Simulation summary

- SnGeSi₂O₈ (Cmmm), under biaxial strain of -0.8% in the (001) plane: GGA-PBE harmonic average of the effective mass of holes over crystal directions 1.365 m_e, elastic strain energy 1.637 meV per atom, mean in-plane stress σ_∥ (positive = tensile) -3.203 GPa
- sodium octafluoroprotactinate(V) (Na₃PaF₈) (I4/mmm): GGA-PBEsol (remark: doubtful) harmonic average of the effective mass of holes over crystal directions 3.063 m_e
- SnHf5N8 (R-3m): GGA-PBE harmonic average of the effective mass of holes over crystal directions 0.638 m_e
- 21R-SiC (R3m), +0.8% biaxial strain in the (0001) plane: GGA-PBE harmonic average of the effective mass of holes over crystal directions 0.609 m_e, elastic strain energy 2.337 meV per atom, mean in-plane stress σ_∥ (positive = tensile) 4.473 GPa [measured: unstrained SiC (phase not stated): hole mass = 1 m_e]
- yttrium indium oxide (YInO₃) (R32): GGA-PBEsol (remark: doubtful) harmonic average of the effective mass of holes over crystal directions 1.761 m_e
- trigonal lithium hexafluorozirconate, under biaxial strain of +1% in the (0001) plane, other dimensions fixed: GGA-PBEsol (remark: doubtful) harmonic average of the effective mass of holes over crystal directions 2.167 m_e
- Pb₂HfZrO₆ (P4mm): GGA-PBE harmonic average of the effective mass of holes over crystal directions 0.599 m_e
- Cu3Cl2Br (Immm): revPBE (remark: doubtful) harmonic average of the effective mass of holes over crystal directions 0.969 m_e
- ferroelectric lithium tantalate, under biaxial strain of -2.4% in the (0001) plane: GGA-PBE harmonic average of the effective mass of holes over crystal directions 1.579 m_e, elastic strain energy 9.964 meV per atom, mean in-plane stress σ_∥ (positive = tensile) -5.971 GPa
- ordered In₀.₅Al₀.₅Sb (P3m1): r2SCAN meta-GGA harmonic average of the effective mass of holes over crystal directions 0.131 m_e
- CuGaI₄ (I4̄), under biaxial strain of +0.75% in the (001) plane: DFT-LDA harmonic average of the effective mass of holes over crystal directions 0.713 m_e
- Li₂NiZrO₄ (C2/m): PW91 harmonic average of the effective mass of holes over crystal directions 1.390 m_e, largest on-site spin moment 1.528 μB